DFT results

Mg3Rh2Au (Cmmm) was studied in PET-OMat-S (machine-learned potential), where its E_f equals -0.6 eV atom⁻¹.
Within DFT-HSE06, Zr2N2Te (P6_3/mmc) (+1% biaxial strain in the (0001) plane) (remark: without LO-TO splitting) is found to have a highest phonon wavenumber at q = 0 (without LO–TO splitting) of 651 cm⁻¹.
ScHfSnN (P-3m1) was studied in PET-OMAD-S (machine-learned potential), where its bulk modulus K equals 125 GPa.
Within rSCAN, CaLiIn5 (P4/mmm) (remark: doubtful: it includes the strain energy of another functional's geometry) is found to have an E_f of -0.3 eV atom⁻¹.
Within DFT-PBEsol, Ag2CdGeTe3Se (Cm) is found to have a cell volume per atom of 30 Å³/atom.
Within optB88-vdW, Mn2CuMoO6 (R3) is found to have a net magnetic moment μ of 0.7 Bohr magnetons per atom.
CsSbCl6 (R-3) (+2.4% biaxial strain in the (0001) plane) was studied in RS-DDH, where its calculated band gap equals 4.9 eV.
Within WC, CsBa2F5 (I4/mmm) (remark: without LO-TO splitting) is found to have a highest phonon wavenumber at q = 0 (without LO–TO splitting) of 341 cm⁻¹.
HfZrTi2Nb2N6 (Amm2) was studied in DFT-HSE06, where its cell volume per atom equals 11 Å³/atom.
Na2SnTeO6 (R3) was studied in DFT-r2SCAN, where its electron band mass equals 0.42 m_e.
Cu4Ni2Sn3Sb3 (R32) (+2% biaxial strain in the (11-20) plane) was studied in optB88-vdW, where its calculated band gap equals 0.0 eV.
Within DFT-r2SCAN, D022 niobium trialuminide (I4/mmm) is found to have a lattice parameter a of 3.834 angstrom, a c-axis lattice parameter of 8.578 angstrom, a mass per unit volume of 4.579 g/cm3, an average nearest-neighbor distance of 2.711 angstrom, a shortest Nb–neighbor distance in the first coordination shell of 2.711 angstrom and a longest Nb–neighbour distance in the first coordination sphere of 2.876 angstrom. Measurements on it find a = 3.845, c = 8.601 Å (D0_22). Measurements on NbAl3 (DO22, I4/mmm) find a density of 4.5 g/cm³ (approximate).